DFT results

r2SCAN+rVV10 predicts that a Ta atom (in C8H24N4Ta; bonded to 4 N, and to 2 O of the surface) of the adsorbed product of the step O-H* + Ta(NMe2)5 → O-Ta(NMe2)4* + HNMe2 on amorphous Ta2O5 with 4.7 OH per nm² (coverage 0.79 per nm²) (remark: one small patch, and a learned potential made the glass; the surface is metastable, as it has a lower form; the product may have lower forms) has a shortest Ta–N bond length of 1.99 Å, a maximum bond distance r$_{max}$(Ta–N) of 2.14 Å, a minimum adsorbate–substrate bond length d(Ta–O) of 2.06 Å, a largest Ta(adsorbate)–O(surface) bond distance of 2.32 Å and a vertical offset Δz from the highest non-H atom of the pre-adsorption surface of 0.2 Å.